rutile GeO₂ (P42/mnm) with a 4.17% W fraction on the Ge sublattice (1.5×10²¹ cm⁻³), neutral dopant superlattice, lattice fixed at the undoped r2SCAN value, D2h site, without SOC by r2SCAN meta-GGA (remark: not checked against measurements; another form is close in energy, and other methods may prefer it; dopant states pin the Fermi level, so the carrier count is an estimate) => E − E_VBM of the second-lowest majority-spin W d level in the conduction band, band average 3.64 eV, bottom of the second-lowest majority-spin W d level in the conduction band above the valence band edge 3.62 eV, top of the next-to-lowest majority-spin-channel W d band inside the conduction band, referenced to the VBM 3.67 eV, occupation of the second-lowest majority-spin W d level in the CB 0.0 %, W character of the second-lowest majority-spin W d resonance in the conduction band 76 %